DFT results

| formula | case | theory | remark | result |
|---|---|---|---|---|
| gas-phase ligand exchange between SnCl4 and Zn(C2H5)2 to form Sn(C2H5)Cl3 and Zn(C2H5)Cl | - | CCSD(T)//ωB97X-D3(BJ) | not checked against measurements | reaction enthalpy at 298 K -104.5 kJ/mol |
| initially clean m-ZrO2(-111) after O → 2 Br exchange at 0.8 O sites per nm² | 1.33 nm² surface cell | r²SCAN+rVV10 | - | highest occupied level of the slab (relative to vacuum) -6.93 eV; lowest unoccupied level of the slab (relative to vacuum) -3.20 eV |
| aqueous [MoO2(HPO4)(H2PO4)(OH)(H2O)]²⁻ | octahedral, singlet, ligand bound by 2 phosphoryl O, protonated at phosphoryl O ×3; ligand, in any protonation state: phosphate | B3LYP-D4/C-PCM with 12 explicit outer waters | - | mean bond length from Mo to the ligand's phosphoryl O 2.091 Å; mean bond length from Mo to oxo 1.703 Å; mean bond length from Mo to hydroxide 1.966 Å; mean bond length from Mo to water 2.400 Å; number of hydrogen bonds donated to the outer waters 3; number of hydrogen bonds accepted from the outer waters 11 |
| bare Mo(110) | Cl atom (bonded to H, and to Mo of the surface) of intact adsorbed HCl, coverage 0.89 per nm² | RPBE ΔSCF on r²SCAN+rVV10 geometries | at best metastable, as a reacted form is lower | core-level Cl 2p3/2 binding energy (from the Fermi level, calibrated to one measured line) 200.70 eV |
| amorphous Si3N4 with 4.3 NH2 and 4.3 NH per 100 Å² of surface | (diisopropylamino)silane adsorbed, 1.16 nm² supercell | transition-state theory on HSE06-D3(BJ)//r²SCAN+rVV10 | not checked against measurements; one patch of a glass that a learned potential made; the slab has a lower form | Arrhenius activation energy of molecular desorption (250 °C) 0.70 eV; log10 of the rate constant of molecular desorption in s⁻¹ (150 °C) 9.4; log10 of the rate constant of molecular desorption in s⁻¹ (250 °C) 11.0; log10 of the rate constant of molecular desorption in s⁻¹ (350 °C) 12.1; log10 of the rate constant of molecular desorption in s⁻¹ (450 °C) 12.8 |
| InGaZnO4 (amorphous, low density, 5.53 g/cm³) | In atom (with a share of the trapped electrons; neighbours O at 2.11, 2.14, 2.21, 2.24 and 2.34 Å; nearest metal In at 3.03 Å; 4.46 Å from the defect) at interstitial H (charge -1; as a hydroxyl; nearest metals Ga at 2.4 Å, In at 2.8 Å, In at 2.8 Å, Ga at 2.9 Å and Zn at 2.9 Å) | r²SCAN ΔSCF | not checked against measurements; a learned potential made the glass; it may ionize in a larger cell; metals trap two of the electrons, and in HSE06 such forms are almost never as stable as charge +1; includes a lasting rearrangement of the glass; without the cell's charged background, about 0.2 eV higher per unit of positive charge | core-level In 3d binding-energy shift (relative to its element's mean in the defect-free film) -0.18 eV |
| bare C54-TiSi2(001) | B atom (bonded to 4 H and B) of intact adsorbed B2H6, coverage 0.64 per nm² | RPBE ΔSCF on r²SCAN+rVV10 geometries | not checked against measurements; the thin slab distorts; the surface is metastable, as it has a lower form; at best metastable, as a reacted form is lower; a charge-transfer final state, so the main line may lie higher | core-level B 1s binding-energy shift (relative to B bonded to 4 H and B in gaseous B2H6, after adding the adsorbate-free surface's work function) -3.64 eV |
| an isolated pair of neutral Be and Na atoms | lowest electronic state found, head-on collision, by centre-of-mass energy | scalar-relativistic r²SCAN | not checked against measurements | distance of closest approach (at 1000 eV) 0.2092 Å; distance of closest approach (at 3000 eV) 0.1113 Å |